First-principles data

1. WRu<sub>12</sub> (Im-3, #204), (001)-oriented surface, t<sub>film</sub> = 10.7 Å: GGA-PBEsol surface energy 3.05 J/m2
2. ordered CdSn<sub>0.5</sub>Si<sub>0.5</sub>P<sub>2</sub> (I-4, #82), (100)-oriented surface, t<sub>film</sub> = 8.6 Å: r²SCAN surface energy 0.92 J/m2
3. TaW<sub>5</sub> (C2/m, #12), (110)-oriented surface, t<sub>film</sub> = 9.0 Å: EAM (force field) surface energy 2.88 J/m2
4. Y3NiIn3Sn2 (P-62m), (10-10) surface, 6.5 Å film: GGA-PBEsol surface energy 0.93 J/m2